1. IrPt4 (R-3m): r²SCAN volume 15.1 Å³/atom
2. Y6Co2Zn (Immm): r²SCAN volume 24.9 Å³/atom
3. Ti2MoB4C (P-6m2): r²SCAN volume 8.9 Å³/atom
4. Sc6Mg2B8F (P3m1): r²SCAN volume 12.9 Å³/atom
5. Ge5As2Te8 (P-3m1): r2SCAN+D4 volume 26.9 Å³/atom
6. TaCr2C2As (P63/mmc): r²SCAN volume 11.7 Å³/atom
7. CsCoGaRuO6 (C222_1): r2SCAN+rVV10 volume 15.6 Å³/atom
8. Ta5Mo2C8 (I4/mmm): r²SCAN volume 11.4 Å³/atom
9. PtGe2Se6 (C2/m): r2SCAN+D4 volume 22.9 Å³/atom
10. Cs5Sc12O8N8 (P2/m): r2SCAN+rVV10 volume 22.1 Å³/atom
11. ZrWSi (P4/nmm): r²SCAN volume 17.2 Å³/atom
12. Sc7As3Se (P4/nmm): r²SCAN volume 20.1 Å³/atom
13. GdHf6NbO16 (P1): r²SCAN volume 11.9 Å³/atom
14. GaSi3C3N (R3m): r²SCAN volume 10.6 Å³/atom
15. Cs2Sc6S9 (P-31m): r²SCAN volume 24.1 Å³/atom
16. Ac2FeAlO6 (R-3): HSE volume 12.0 Å³/atom